Computed values

c-In2O3, Fe_In, In site symmetry S6, defect charge 0, 5 unpaired e⁻, N_def = 1e20 cm^-3 / PBEsol (partly with r2SCAN force constants) + T-matrix and Boltzmann transport (remark: the same calculation in r2SCAN missed its lab check; leaves out scattering by the defect's spin or reorientation) / mean phonon-defect scattering rate from the force-constant change alone (0.5 THz): 0.0030 ns⁻¹ / mean phonon-defect scattering rate from the force-constant change alone (1 THz): 0.049 ns⁻¹ / mean phonon-defect scattering rate from the force-constant change alone (1.5 THz): 0.26 ns⁻¹ / mean phonon-defect scattering rate from the force-constant change alone (2 THz): 1.1 ns⁻¹ / mean phonon-defect scattering rate from the force-constant change alone (3 THz): 29 ns⁻¹ / mean phonon-defect scattering rate from the force-constant change alone (4 THz): 37 ns⁻¹
CHCHCHCCH + O → CHCCHCHC + OH reaction with all species adsorbed on Ru(10-11) / rev-vdW-DF2 (remark: not checked against measurements) / reaction energy (each species adsorbed separately): 0.19 eV